First-principles data

With HISS, we obtain for the (110) surface plane of GaAu₂Y₃ in P4/mmm (film 10.0 angstroms in thickness) a calculated band gap of 0.0 eV.

Calculations on NiGa3 in P42/mnm with MACE-MPA-0 (machine-learned potential) yield a formation energy of -0.2 eV/atom.

Calculations on the (10-10) surface of Cs2SrMnBr6 in P-3m1 (6.7 Å film) with HISS yield a largest spin moment on one atom of 4.708 μB.

Calculations on the Hg_{Al} defect in AlZr₅Sb₃ in P6₃/mcm (on 1 of 4 sublattice sites) with MACE-MPA-0 (machine-learned potential) yield a substitution energy of 0.8 eV.

Calculations on a (110)-oriented slab of NiRh₂Cs₂S₄ (~8 Å thick, indexed on the ordered crystal's axes, outermost S replaced by Se) with PBEsol yield a net magnetic moment of 0.1 μB/atom.

Calculations on the (101) surface plane of Al₄Ta₂Zr in I4/mmm (film 8.4 angstroms in thickness) with LDA yield a work function of 4.6 eV.

With LDA, we obtain for the neutral Ag_{Na} defect (site 2 of 2) in AgNa₂SbBr₆ in R3 (40-atom simulation cell, with respect to the elemental phases) (remark: doubtful: it includes the strain energy of another functional's geometry) a formation energy of 2.9 eV.

With r2SCAN, we obtain for the Si_{P} defect (next to 2 Al and 2 Ga) in Al₃GaP₂Sb₂ in Cm (on 1 of 12 sublattice sites) a lattice constant a of 13.64 Å, a lattice constant b of 4.071 Å, a lattice constant c of 7.187 Å, a mean distance from the doped site to its 4 nearest neighbours of 2.412 Å and a change in volume per atom of 0.300 %.

With r2SCAN+D3(BJ), we obtain for a nanosheet of TaZrHfS₆ in P312 (2-layer-thick film) a calculated band gap of 0.0 eV.

Calculations on the Ga_{Zn} defect in B2 ZnY (on 1 of 16 sublattice sites) with r2SCAN yield a lattice constant a of 3.566 Å, a mean distance from the doped site to its 8 nearest neighbours of 3.089 Å and a change in volume per atom of -0.019 %.

Calculations on the neutral V_{S} defect in H₃SBr in R3m (35-atom simulation cell, with respect to the elemental phases) with MS2 (remark: doubtful: it includes the strain energy of another functional's geometry) yield a formation energy of 1.2 eV.

Calculations on InSc₈S₄ in I4/m with PET-OMat-S (machine-learned potential) (remark: without LO-TO splitting) yield a highest zone-center phonon frequency of 389 cm-1.

With HSE06, we obtain for the (101̄0) surface plane of SnIn₅ in R32 (film 8.2 angstroms in thickness) (remark: doubtful) a density of states within about 0.2 eV of the Fermi level of 0.399 states/eV per atom.

With r2SCAN, we obtain for the Mg_{Ga} defect (site 2 of 7) in AlGa₇N₈ in P3m1 (with 14.3% magnesium) a lattice constant a of 3.175 Å, a lattice constant c of 21.01 Å, a mean distance from the doped site to its 4 nearest neighbours of 2.051 Å and a change in volume per atom of 1.854 %.

Calculations on the Mg_{Bi} defect (4-fold site) in Bi₂PdLa in C2/m (on 1 of 16 sublattice sites) with r2SCAN yield a substitution energy of 0.2 eV.

Calculations on a (100)-oriented slab of NiCo₂W (~9 Å slab cut parallel to the {110} planes of the tetragonal parent structure) with HSE06 yield a calculated band gap of 0.0 eV.